Task: estimate the r2SCAN result for interstitial O near the interface of HfO2/SiO2 on Si0.75Ge0.25(001) strained to Si (6.6 Å into the Si0.75Ge0.25 from interface 4, the lower (001) face of Si0.75Ge0.25 against SiO2, bonded to 2 Si at charge 0) (remark: one site in one model; shallow levels aren't counted).
Answer: stable charge across the gap of Si0.75Ge0.25 0.00 e